Ru(CH2CHCHCH2)(PhEt) adsorbed on Ru(10-11), PhEt: ethylbenzene by optB88-vdW//rev-vdW-DF2 (remark: the same calculation in rev-vdW-DF2 missed its lab check on binding energies) -> harmonic-oscillator adsorption free energy at 10 Pa, 200 °C -3.54 eV, harmonic-oscillator adsorption free energy at 10 Pa, 300 °C -3.24 eV, harmonic-oscillator adsorption free energy at 10 Pa, 400 °C -2.95 eV
Si-terminated C49-TiSi$_{2}$(021) slab (cell edges a < c < b) with adsorbed SiBr$_{3}$N(CH$_{3}$)$_{2}$ by rev-vdW-DF2 (remark: this method missed its lab check on binding energies) -> harmonic-oscillator adsorption free energy at 10 Pa, 200 °C 0.70 eV, harmonic-oscillator adsorption free energy at 10 Pa, 300 °C 0.99 eV, harmonic-oscillator adsorption free energy at 10 Pa, 400 °C 1.27 eV
cyclo[CH2CH2CH2CH2CH2] adsorbed on Cu(111) by r2SCAN+rVV10//rev-vdW-DF2 (remark: the same calculation in rev-vdW-DF2 missed its lab check on binding energies) -> harmonic-oscillator adsorption free energy at 10 Pa, 200 °C 0.54 eV, harmonic-oscillator adsorption free energy at 10 Pa, 300 °C 0.76 eV, harmonic-oscillator adsorption free energy at 10 Pa, 400 °C 0.99 eV
C$_{2}$H$_{4}$ on Si-terminated Mo$_{5}$Si$_{3}$(110) by r2SCAN+rVV10//rev-vdW-DF2 (remark: the same calculation in rev-vdW-DF2 missed its lab check on binding energies) -> harmonic-oscillator adsorption free energy at 10 Pa, 200 °C -0.37 eV, harmonic-oscillator adsorption free energy at 10 Pa, 300 °C -0.12 eV, harmonic-oscillator adsorption free energy at 10 Pa, 400 °C 0.12 eV
NHNH adsorbed on Rh(111) by optB88-vdW//rev-vdW-DF2 (remark: the same calculation in rev-vdW-DF2 missed its lab check on binding energies) -> harmonic-oscillator adsorption free energy at 10 Pa, 200 °C -0.66 eV, harmonic-oscillator adsorption free energy at 10 Pa, 300 °C -0.41 eV, harmonic-oscillator adsorption free energy at 10 Pa, 400 °C -0.15 eV
[CH3][N]1[SiH]2[N]([CH3])[C]12[CH3] adsorbed on Ir(111) by RPBE//rev-vdW-DF2 (remark: the same calculation in rev-vdW-DF2 missed its lab check on binding energies; a pose with a barely broken bond is lower; some starts fell apart, so it may be short-lived) -> harmonic-oscillator adsorption free energy at 10 Pa, 200 °C -0.32 eV, harmonic-oscillator adsorption free energy at 10 Pa, 300 °C 0.04 eV, harmonic-oscillator adsorption free energy at 10 Pa, 400 °C 0.39 eV
SiCl3CH3 adsorbed on Si-terminated hexagonal MoSi2(10-11) by r2SCAN+rVV10//rev-vdW-DF2 (remark: the same calculation in rev-vdW-DF2 missed its lab check on binding energies) -> harmonic-oscillator adsorption free energy at 10 Pa, 200 °C 0.73 eV, harmonic-oscillator adsorption free energy at 10 Pa, 300 °C 0.97 eV, harmonic-oscillator adsorption free energy at 10 Pa, 400 °C 1.21 eV
CH$_{2}$CHOH(ads) on Mo(110) by RPBE//rev-vdW-DF2 (remark: the same calculation in rev-vdW-DF2 missed its lab check on binding energies) -> harmonic-oscillator adsorption free energy at 10 Pa, 200 °C 0.49 eV, harmonic-oscillator adsorption free energy at 10 Pa, 300 °C 0.77 eV, harmonic-oscillator adsorption free energy at 10 Pa, 400 °C 1.05 eV
C$_{2}$H$_{4}$ on Al-terminated RuAl(100) by r2SCAN+rVV10//rev-vdW-DF2 (remark: the same calculation in rev-vdW-DF2 missed its lab check on binding energies) -> harmonic-oscillator adsorption free energy at 10 Pa, 200 °C 0.37 eV, harmonic-oscillator adsorption free energy at 10 Pa, 300 °C 0.62 eV, harmonic-oscillator adsorption free energy at 10 Pa, 400 °C 0.86 eV
PF$_{3}$ adsorbed on the Al/Co termination of CoAl(110) by rev-vdW-DF2 (remark: this method missed its lab check on binding energies) -> harmonic-oscillator adsorption free energy at 10 Pa, 200 °C -0.66 eV, harmonic-oscillator adsorption free energy at 10 Pa, 300 °C -0.41 eV, harmonic-oscillator adsorption free energy at 10 Pa, 400 °C -0.16 eV
CH3NH2 adsorbed on Ni/Si-terminated NiSi(010) (axes b < a < c) by rev-vdW-DF2 (remark: this method missed its lab check on binding energies) -> harmonic-oscillator adsorption free energy at 10 Pa, 200 °C -0.15 eV, harmonic-oscillator adsorption free energy at 10 Pa, 300 °C 0.10 eV, harmonic-oscillator adsorption free energy at 10 Pa, 400 °C 0.35 eV
SiH$_{2}$F$_{2}$ on Si-terminated Mo$_{3}$Si(110) by r2SCAN+rVV10//rev-vdW-DF2 (remark: the same calculation in rev-vdW-DF2 missed its lab check on binding energies) -> harmonic-oscillator adsorption free energy at 10 Pa, 200 °C -0.37 eV, harmonic-oscillator adsorption free energy at 10 Pa, 300 °C -0.10 eV, harmonic-oscillator adsorption free energy at 10 Pa, 400 °C 0.16 eV